[HSE06//r2SCAN+rVV10] initially bare HfO2(-111) (monoclinic phase), 1.5 O/nm² exchanged, 2 F in for every O out, reaction O(surface) + F2(g) → 2 F(surface) + 1/2 O2(g), 1.31 nm² cell (remark: not checked against measurements): mean reaction energy between zero coverage and this coverage = -5.47 eV
[RPBE//r2SCAN+rVV10] Cu(111) surface carrying 13.7 adsorbed bromine atoms per nm², with no termination before adsorption, reaction 1/2 Br2(g) → Br(surface), 0.66 nm² cell (remark: r2SCAN+rVV10 missed its lab check; a rebuilt layer, which a real surface needn't reach): mean reaction energy between zero coverage and this coverage = -0.81 eV, mean differential reaction energy over the coverage step from 9.1 per nm² to this coverage = -0.82 eV
[RPBE//r2SCAN+rVV10] Mo(110) surface carrying 4.8 adsorbed fluorine atoms per nm², with no termination before adsorption, reaction 1/2 F2(g) → F(surface), 0.84 nm² cell (remark: r2SCAN+rVV10 missed its lab check): mean reaction energy between zero coverage and this coverage = -3.68 eV, mean differential reaction energy over the coverage step from 3.6 per nm² to this coverage = -3.64 eV
[r2SCAN+rVV10] hydroxylated monoclinic ZrO2(-111), with 4.5 bridging OH per nm², after replacing 3.0 OH per nm² by F, reaction OH(surface) + HF(g) → F(surface) + H2O(g), 1.33 nm² cell (remark: not checked against measurements): mean reaction energy between zero coverage and this coverage = -0.53 eV, mean differential reaction energy over the coverage step from 1.5 per nm² to this coverage = -0.50 eV
[rev-vdW-DF2//r2SCAN+rVV10] Al(111) surface carrying 14.5 adsorbed fluorine atoms per nm², with no termination before adsorption, reaction HF(g) → F(surface) + 1/2 H2(g), 0.83 nm² cell (remark: r2SCAN+rVV10 missed its lab check; a rebuilt layer, which a real surface needn't reach): mean reaction energy between zero coverage and this coverage = -1.79 eV
[RPBE//r2SCAN+rVV10] (010)-oriented α-MoO3 with 0.8 HF/nm² adsorbed on a previously adsorbate-free surface, reaction HF(g) → HF(surface, split or whole), 1.29 nm² cell (remark: not checked against measurements; the slab may be too thin): mean reaction energy between zero coverage and this coverage = 0.14 eV
[RPBE//r2SCAN+rVV10] initially bare amorphous InGaZnO4 surface after substitution of 2 F for each of 7.7 O atoms per nm², reaction O(surface) + 2 HF(g) → 2 F(surface) + H2O(g), 1.16 nm² cell (remark: not checked against measurements; a rebuilt layer, which a real surface needn't reach; one patch of a glass that a learned potential made): mean reaction energy between zero coverage and this coverage = -1.16 eV, mean differential reaction energy over the coverage step from 6.0 per nm² to this coverage = -0.99 eV
[HSE06//r2SCAN+rVV10] originally pristine α-quartz SiO2(0001) siloxane surface that has adsorbed 7.0 HCl per square nanometer, reaction HCl(g) → HCl(surface, split or whole), 1.44 nm² cell (remark: not checked against measurements; a rebuilt layer, which a real surface needn't reach): mean reaction energy between zero coverage and this coverage = -0.40 eV, mean differential reaction energy over the coverage step from 4.9 per nm² to this coverage = -0.07 eV
[HSE06//r2SCAN+rVV10] Si(100)-(2×1):Cl (one Cl on each dimer atom) with 3.4 Cl per nm² replaced by F, reaction Cl(surface) + 1/2 F2(g) → F(surface) + 1/2 Cl2(g), 1.18 nm² cell (remark: r2SCAN+rVV10 missed its lab check on metals): mean reaction energy between zero coverage and this coverage = -2.13 eV
[HSE06//r2SCAN+rVV10] F adsorbed on clean diamond C(100)-2×1 with unbuckled dimers, 2.0 atoms/nm², reaction HF(g) → F(surface) + 1/2 H2(g), 1.01 nm² cell (remark: r2SCAN+rVV10 missed its lab check on metals; r2SCAN+rVV10's magnetism here may be an artefact): mean reaction energy between zero coverage and this coverage = -1.02 eV
[RPBE//r2SCAN+rVV10] initially bare Ru(0001), after adsorbing 5.3 O per nm², reaction O(g) → O(surface), 0.76 nm² cell (remark: r2SCAN+rVV10 missed its lab check): mean reaction energy between zero coverage and this coverage = -5.34 eV
[rev-vdW-DF2//r2SCAN+rVV10] initially bare β-Si3N4(10-10), after adsorbing 4.5 Cl per nm², reaction 1/2 Cl2(g) → Cl(surface), 1.32 nm² cell (remark: not checked against measurements; a rebuilt layer, which a real surface needn't reach): mean reaction energy between zero coverage and this coverage = -2.49 eV, mean differential reaction energy over the coverage step from 3.0 per nm² to this coverage = -1.39 eV
[rev-vdW-DF2//r2SCAN+rVV10] RuAl (110) surface, bare before adsorption, with 12.0 × 10¹⁴ S atoms/cm² adsorbed, reaction 1/2 S2(g) → S(surface), 1.00 nm² cell (remark: r2SCAN+rVV10 missed its lab check; a rebuilt layer, which a real surface needn't reach; r2SCAN+rVV10's magnetism here may be an artefact): mean reaction energy between zero coverage and this coverage = -2.21 eV, mean differential reaction energy over the coverage step from 8.0 per nm² to this coverage = -1.25 eV
[HSE06//r2SCAN+rVV10] reconstructed hydroxylated (0001) surface of hexagonal La2O3, carrying OH groups, following adsorption of 5.0 HF per nm², reaction HF(g) → HF(surface, split or whole), 1.20 nm² cell (remark: not checked against measurements; a rebuilt layer, which a real surface needn't reach): mean reaction energy between zero coverage and this coverage = -1.84 eV, mean differential reaction energy over the coverage step from 3.3 per nm² to this coverage = -1.83 eV
[rev-vdW-DF2//r2SCAN+rVV10] NiAl (110) surface, bare before adsorption, with 4.3 × 10¹⁴ N atoms/cm² adsorbed, reaction N(g) → N(surface), 0.92 nm² cell (remark: r2SCAN+rVV10 missed its lab check; a rebuilt layer, which a real surface needn't reach): mean reaction energy between zero coverage and this coverage = -5.42 eV
[RPBE//r2SCAN+rVV10] Si0.5Ge0.5(100)-(2×1), one H per dimer atom, with 0.8 H per nm² then replaced by Br, reaction H(surface) + 1/2 Br2(g) → Br(surface) + 1/2 H2(g), 1.23 nm² cell (remark: r2SCAN+rVV10 missed its lab check on metals; one random arrangement of the alloy): mean reaction energy between zero coverage and this coverage = -1.17 eV
[RPBE//r2SCAN+rVV10] initially bare TiN(100), after adsorbing 8.4 F per nm², reaction F(g) → F(surface), 0.71 nm² cell (remark: not checked against measurements): mean reaction energy between zero coverage and this coverage = -4.81 eV
[RPA@PBEsol//r2SCAN+rVV10] hydroxylated (0001) surface of wurtzite ZnO, bearing 5.6 bridging OH per nm², after uptake of 3.7 HCl per nm², reaction HCl(g) → HCl(surface, split or whole), 1.08 nm² cell (remark: not checked against measurements; a rebuilt layer, which a real surface needn't reach; the polar slab has an unscreened field): mean reaction energy between zero coverage and this coverage = -1.97 eV
[rev-vdW-DF2//r2SCAN+rVV10] initially clean bixbyite In2O3(111) with 10.1 adsorbed H atoms per nm², reaction 1/2 H2(g) → H(surface), 1.78 nm² cell (remark: not checked against measurements; a rebuilt layer, which a real surface needn't reach; electrons probably enter the slab's conduction band, so it's sensitive to the cell and method): mean reaction energy between zero coverage and this coverage = -0.31 eV, mean differential reaction energy over the coverage step from 6.8 per nm² to this coverage = -0.43 eV
[r2SCAN+rVV10] (111)-oriented bixbyite-phase Y2O3 with HCl adsorbed on its previously bare surface at an areal density of 9.3 nm⁻², reaction HCl(g) → HCl(surface, split or whole), 1.94 nm² cell (remark: not checked against measurements; a rebuilt layer, which a real surface needn't reach): mean reaction energy between zero coverage and this coverage = -1.77 eV, mean differential reaction energy over the coverage step from 6.2 per nm² to this coverage = -0.93 eV
[rev-vdW-DF2//r2SCAN+rVV10] initially bare W(110), after adsorbing 10.6 Cl per nm², reaction 1/2 Cl2(g) → Cl(surface), 0.85 nm² cell (remark: r2SCAN+rVV10 missed its lab check): mean reaction energy between zero coverage and this coverage = -2.42 eV, mean differential reaction energy over the coverage step from 7.1 per nm² to this coverage = -1.89 eV
[r2SCAN+rVV10] initially bare GaAs(110), after adsorbing 8.9 Cl per nm², reaction 1/2 Cl2(g) → Cl(surface), 1.35 nm² cell (remark: this method missed its lab check on metals; a rebuilt layer, which a real surface needn't reach): mean reaction energy between zero coverage and this coverage = -1.79 eV, mean differential reaction energy over the coverage step from 5.9 per nm² to this coverage = -1.34 eV
[rev-vdW-DF2//r2SCAN+rVV10] HF-adsorbed β-Ga2O3(010) (rearranged, initially clean, 5.1 molecules/nm²), reaction HF(g) → HF(surface, split or whole), 1.37 nm² cell (remark: not checked against measurements; a rebuilt layer, which a real surface needn't reach): mean reaction energy between zero coverage and this coverage = -1.78 eV, mean differential reaction energy over the coverage step from 2.9 per nm² to this coverage = -1.58 eV
[r2SCAN+rVV10] Pt(111) surface carrying 11.2 adsorbed oxygen atoms per nm², with no termination before adsorption, reaction H2O(g) → O(surface) + H2(g), 0.80 nm² cell (remark: this method missed its lab check; a rebuilt layer, which a real surface needn't reach; r2SCAN+rVV10's magnetism here may be an artefact): mean reaction energy between zero coverage and this coverage = 1.48 eV